ordered Zr0.5Ti0.5N in P4/mmm, uniaxial strain ∥ [001]: -1%; PBE; DOS within ~0.2 eV of EF: 0.401 states/eV per atom; mean Fermi velocity ⟨vF⟩: 7.570 10⁵ m/s
ordered Zn0.5Hg0.5Se0.5Te0.5 in P3m1; PBEsol; ρ: 6.928 g/cm^3; mean NN distance: 2.544 angstrom; unit-cell edge length a: 4.304 angstrom; c: 7.059 angstrom; ⟨dNN⟩ (Zn site, 4-fold coordination): 2.583 angstrom